DFT results

Task: estimate the MACE-MPA-0 (machine-learned potential) result for rhombohedral intermetallic Ti3V3MoFe (R3, rhombohedral) (1 + 1 superlattice).
Answer: bulk elastic modulus 116 GPa